Calculated properties

Task: estimate the DFT (r2SCAN) result for AcRhO3 (Pm-3m, No. 221).
Answer: computed E_gap 0.00 eV

Task: estimate the DFT (r2SCAN) result for MgTa2N4 (Cc, No. 9).
Answer: computed E_gap 1.64 eV